Calculations on a Ba-for-La substitution (Ba_{La}) in infinite-layer LaNiO2 (substituted fraction x = 1/8) with MVS (remark: doubtful) yield a total spin moment ms of the cell of 6.639 Bohr magnetons and a maximum site-projected spin moment of 0.801 Bohr magnetons.
Calculations on a Hf-for-Nb substitution (Hf_{Nb}) in barium ferroniobate (Ba2FeNbO6) (space group No. 123) (substituted fraction x = 1/4) with HSE06 (remark: not the ground state; doubtful) yield a total spin moment ms of the cell of 19 Bohr magnetons.
With PBEsol, we obtain for a Sn-for-In substitution (Sn_{In}) in lithium indium pyrophosphate (LiInP2O7) (space group No. 4) (substituted fraction x = 1/4) a total spin moment ms of the cell of 1 Bohr magnetons and a maximum site-projected spin moment of 0.243 Bohr magnetons.
With PBEsol, we obtain for a neutral Mg monovacancy (V_{Mg}) (site 2 of 2) in Cd4Mg2Se7Zn (space group No. 160) (simulation box of 42 atoms) (remark: doubtful: the moment doesn't fit the electron count, so bands are partly filled on this k-mesh) a total spin moment ms of the cell of 1.127 Bohr magnetons and a maximum site-projected spin moment of 0.158 Bohr magnetons.
Calculations on a Ga-for-Fe substitution (Ga_{Fe}) in Ba3FeO4 (space group No. 167) (substituted fraction x = 1/4) with PBEsol+SOC (remark: doubtful) yield a total spin moment ms of the cell of 10.99 Bohr magnetons.
With optB86b-vdW, we obtain for a neutral Al interstitial in LaAlTa2O8 (space group Cm) (24-atom cell) a total spin moment ms of the cell of 0.980 Bohr magnetons and a maximum site-projected spin moment of 0.288 Bohr magnetons.
Calculations on a neutral In vacancy in K3InBr4 (space group I4/mmm) (32-atom cell) with r2SCAN+D3(BJ)-ATM yield a total spin moment ms of the cell of 1 Bohr magnetons and a maximum site-projected spin moment of 0.390 Bohr magnetons.
Calculations on a Ga-for-In substitution (Ga_{In}) (6-fold site) in CaIn4MnSe8 (space group No. 160) (substituted fraction x = 1/8) with HSE03 (remark: doubtful: the k-mesh, or the interpolation on it, may be too coarse) yield a total spin moment ms of the cell of 9.926 Bohr magnetons.